compound	symmetry	case	method	result
Ti₂InN₀.₅C₀.₅	P6₃/mmc	random mixed crystal	r2SCAN meta-GGA	mean nearest neighbour distances (Ti–N) 2.10 Å; mean nearest neighbour distances (Ti–C) 2.11 Å
SnₓNb₁₋ₓSe₂ (x = 0.857)	P3̄m1	random mixed crystal	r²SCAN+rVV10	mean nearest neighbour distances (Sn–Se) 2.72 Å; mean nearest neighbour distances (Nb–Se) 2.63 Å
Au3In0.5Sc0.5	Pmmn	random alloy	r2SCAN meta-GGA	mean nearest neighbour distances (Au–In) 2.96 Å; mean nearest neighbour distances (Au–Sc) 2.93 Å
ZrIr0.75Pd0.25Ge	Pnma	random alloy	r2SCAN meta-GGA	mean nearest neighbour distances (Ir–Ge) 2.52 Å; mean nearest neighbour distances (Pd–Ge) 2.54 Å
Ba₂V₁.₅As₀.₅O₇	P1̄	random mixed crystal	r2SCAN meta-GGA	mean nearest neighbour distances (V–O) 1.72 Å; mean nearest neighbour distances (As–O) 1.70 Å
Nb0.75Ta0.25S2	P63/mmc	random alloy	r²SCAN+rVV10	mean nearest neighbour distances (Nb–S) 2.48 Å; mean nearest neighbour distances (Ta–S) 2.47 Å
Ge0.257Sr0.743Te	Fm-3m	random alloy	r²SCAN+rVV10	mean nearest neighbour distances (Ge–Te) 3.19 Å; mean nearest neighbour distances (Sr–Te) 3.31 Å
Pt₃Ge₀.₂₅Al₀.₇₅	I4/mcm	random mixed crystal	r2SCAN meta-GGA	mean nearest neighbour distances (Pt–Ge) 2.78 Å; mean nearest neighbour distances (Pt–Al) 2.76 Å